Computed values

Sc$_6$RhIn$_5$ in Cmmm by r²SCAN -> Fermi-level DOS projected onto Sc 3d orbitals (per eV per Sc atom) 0.76, Fermi-level DOS projected onto Rh 4d orbitals (per eV per Rh atom) 0.59, Fermi-level DOS projected onto In 5s orbitals (per eV per In atom) 0.028, Fermi-level DOS projected onto In 5p orbitals (per eV per In atom) 0.15